{"compound": "(100) tetragonal MgPt5Ag2 surface", "space_group": "No. 139", "system": "thickness t = 7.9 Å", "method": "HSE06", "remark": "doubtful: it includes the strain energy of another functional's geometry", "surface energy [J m-2]": 1.6}
{"compound": "Cr2C", "space_group": "Fddd", "method": "PET-OMat-S (machine-learned potential)", "E_f [eV atom⁻¹]": 0.0}
{"compound": "hexagonal ScFe6Ge6", "space_group": "No. 191", "method": "r2SCAN", "remark": "not the ground state", "net spin moment [Bohr magnetons per atom]": 1.0}
{"compound": "orthorhombic Y2CuO4", "space_group": "No. 64", "method": "PBEsol", "volume [Å³/atom]": 12}
{"compound": "orthorhombic Zn8N4HF3", "space_group": "No. 21", "method": "PET-MAD-S 1.6 (machine-learned potential)", "volume [Å³/atom]": 11}
{"compound": "monoclinic TaNbMoP3", "space_group": "No. 8", "method": "PET-OMat-S (machine-learned potential)", "remark": "without LO-TO splitting", "highest optical phonon frequency at Γ [cm-1]": 403}
{"compound": "orthorhombic La4Pt3Cu", "space_group": "No. 25", "method": "WC", "electronic DOS in a window of about ±0.4 eV centered on the Fermi energy [states/eV per atom]": 0.802}
{"compound": "cubic Hf3Si", "space_group": "No. 223", "system": "Ta_Hf center, 1 out of 24", "method": "r2SCAN", "lattice parameter a [angstrom]": 5.360, "mean dopant–neighbour distance over the 14 closest atoms [angstrom]": 3.080, "change in cell volume per atom [%]": -0.690}
{"compound": "TiSnSSe3", "space_group": "Cm", "method": "SG4", "remark": "doubtful: it includes the strain energy of another functional's geometry", "E_f [eV atom⁻¹]": -0.7}
{"compound": "monoclinic WMo3Se6Te2", "space_group": "No. 8", "system": "As_Se center (site 1 of 3), 1 out of 12", "method": "HSE06", "calculated largest eigenvalue gap in the neighborhood of the Fermi level [eV]": 0.662, "calculated HOMO-LUMO gap [eV]": 0.000}
{"compound": "hexagonal TiCoAl", "space_group": "No. 194", "system": "Ga_Al center (site 1 of 2), 1 out of 12", "method": "PBEsol", "remark": "doubtful: the average over energy may be far from the value at the Fermi level itself, and can even change the other way", "electronic DOS in a window of about ±0.4 eV centered on the Fermi energy [states/eV per atom]": 0.379}
{"compound": "trirutile NiTa2O6", "system": "Na_Ta center, 1 out of 8", "method": "DD-RSH-CAM", "calculated largest eigenvalue gap in the neighborhood of the Fermi level [eV]": 1.696, "calculated HOMO-LUMO gap [eV]": 1.583, "net spin magnetic moment per cell [μ_B]": 4, "maximum atom-resolved spin moment [μ_B]": 1.512}
{"compound": "CaV3O8", "space_group": "C2/m", "system": "(110) surface, 14.0 Å film", "method": "vdW-DF2", "ionization potential [eV]": 5.4}
{"compound": "monoclinic MgAgCl3", "space_group": "No. 11", "method": "r2SCAN", "remark": "doubtful", "orientationally averaged effective hole mass (harmonic average) [mₑ]": 2.093}
{"compound": "orthorhombic Li2SiO3", "space_group": "No. 36", "system": "Ge_Si center, 1 out of 6", "method": "r2SCAN", "ΔE_sub [eV]": 3.7}
{"compound": "tetragonal Ti2ZnAl", "space_group": "No. 123", "system": "neutral Al_Zn center, vs. pure elements, 32 atoms/cell", "method": "HSE06", "remark": "doubtful: it includes the strain energy of another functional's geometry", "formation energy [eV]": -0.6}
{"compound": "orthorhombic PtSiS", "space_group": "No. 29", "method": "PBEsol", "orientationally averaged effective hole mass (harmonic average) [mₑ]": 0.389, "G_VRH [GPa]": 89.20, "E_Hill [GPa]": 226.9, "Voigt-Reuss-Hill Poisson ratio ν_VRH": 0.272, "longitudinal sound speed in the polycrystalline material [km s⁻¹]": 5.676}
{"compound": "tetragonal LaSc2In3", "space_group": "No. 123", "system": "Ta_Sc center, 1 out of 8", "method": "r2SCAN", "electronic DOS in a window of about ±0.4 eV centered on the Fermi energy [states/eV per atom]": 0.813}
{"compound": "Ta3NbMn2", "system": "slab cut parallel to the (110) plane, ≈9-Å-thick layer, film plane {110} in the underlying cubic frame", "method": "r²SCAN-L", "electron work function [eV]": 4.5}
{"compound": "Zn2SnSiN4", "space_group": "Pmn21", "method": "r2SCAN", "electron band mass [mₑ]": 0.22}
{"compound": "AcOH", "space_group": "R-3m", "system": "(10-10) surface, 3.6 Å film", "method": "BEEF-vdW", "ionization potential [eV]": 5.1}
{"compound": "(001) tetragonal CoPt surface", "space_group": "No. 129", "system": "thickness t = 14.4 Å", "method": "HSE06", "remark": "doubtful: the cells may be in different spin or electronic states, so their differences needn't come from the stated change", "net spin moment [Bohr magnetons per atom]": 1.2}
{"compound": "hexagonal Ni5Al", "space_group": "No. 189", "method": "r2SCAN", "electronic DOS in a window of about ±0.4 eV centered on the Fermi energy [states/eV per atom]": 1.068, "spin polarisation in the vicinity of the Fermi level [%]": -55.87, "maximum atom-resolved spin moment [μ_B]": 0.555}
{"compound": "Bi2SSeI2", "system": "Te_I center (site 2 of 2) in a sheet, 1 out of 12", "method": "BLYP", "remark": "doubtful", "ionization potential [eV]": 5.7}